We ran GGA-PBEsol on MoSi2-type Au2Al in I4/mmm (ε_[001] = -2%, uniaxial) and found that its lowest optical phonon at the zone centre (negative if imaginary) is 97.06 cm⁻¹.
We ran rigid-ion Morse (force field) on Zr3GeO8 in C2/m and found that its lowest optical phonon at the zone centre (negative if imaginary) is 168.5 cm⁻¹.
We ran GFN1-xTB (tight binding) on Ge7Si in P3m1 (ε_[11-20] = -1.5%, uniaxial) and found that its lowest optical phonon at the zone centre (negative if imaginary) is 41.40 cm⁻¹.
We ran GGA-PBE on WHfCAl in R3m and found that its lowest optical phonon at the zone centre (negative if imaginary) is 122.2 cm⁻¹.
When InTe in C2/m (at the lattice parameters of InSe) is calculated with PET-MAD-S 1.6+D3(BJ) (machine-learned potential), the lowest optical phonon at the zone centre (negative if imaginary) is 45.01 cm⁻¹.
When ZnSiO3 in C2/m (ε = +3% along [010], all other strain components zero) is calculated with PET-MAD-S 1.6+D3(BJ) (machine-learned potential), the lowest optical phonon at the zone centre (negative if imaginary) is 94.08 cm⁻¹.
We ran PET-MAD-S 1.6 (machine-learned potential) on Au2CuSn in P21/m and found that its lowest optical phonon at the zone centre (negative if imaginary) is 41.86 cm⁻¹.
We ran GGA-PBEsol on Ba2InNbO6 in P4/mmm and found that its lowest optical phonon at the zone centre (negative if imaginary) is -210.0 cm⁻¹.